DFT results

We ran r2SCAN+U+rVV10 on FeNb2O7 in P-1 and found that its crystal density is 4.79 g/cm³ and its decomposition energy (negative if stable) is 37 meV/atom.
When monoclinic GeO7Sb2 in C2/c is calculated with r2SCAN+rVV10, the crystal density is 6.64 g/cm³, the decomposition energy (negative if stable) is 29 meV/atom and the cohesive energy is 4.55 eV/atom.
We ran r2SCAN+rVV10 on orthorhombic AuLuSrTe3 in Cmcm and found that its crystal density is 7.92 g/cm³ and its cohesive energy is 4.29 eV/atom.
We ran r2SCAN+rVV10 on cubic Ge3Se4 in Fd-3m and found that its crystal density is 5.18 g/cm³, its decomposition energy (negative if stable) is 138 meV/atom, its cohesive energy is 3.41 eV/atom and its electronic density of states at the Fermi level N(E_F) is 0.28 per eV per atom.